{"formula": "V_Si close to the interface between nitrided SiO2 and the polar faces of 4H-SiC", "case": "0.6 Å into the 4H-SiC from interface 1, the Si face, (0001), of 4H-SiC against nitrided SiO2, at a site bonded to 3 C + 1 N", "xc": "hybrid DFT (HSE06)", "remark": "one site in one model; this method missed its lab check", "optical transition level for charge -2 → -3 above E_V of 4H-SiC [eV]": 3.38, "energy gained by relaxing the defect in charge state -3 from the geometry of charge state -2 [eV]": 0.40, "optical transition level for charge -3 → -2 above E_V of 4H-SiC [eV]": 2.58, "energy gained by relaxing the defect in charge state -2 from the geometry of charge state -3 [eV]": 0.40, "offset ΔQ of the potential energy minima in the configuration coordinate diagram, -2/-3 [amu^½ Å]": 1.1}